Q: What does RPBE ΔSCF on r2SCAN+rVV10 geometries give for a surface Ir atom (bonded to 9 Ir, and to Cl of the adsorbate; 1.2 Å below the adsorbate-free surface's top heavy atom; one of 3 alike) beside reacted WCl6 (split into Cl5W (on Ir and O) and Cl (on Ir)) on Ir(111), with a quarter layer of O in fcc hollows (2×2) (coverage 0.98 per nm²) (remark: its lab check passed, but had no case like this; other products may be lower)?
A: The Ir 4f7/2 binding energy (referenced to the Fermi level, calibrated to one measured line) is 60.61 eV and the binding energy offset of the iridium 4f7/2 photoemission peak from the substrate's own peak is -0.20 eV.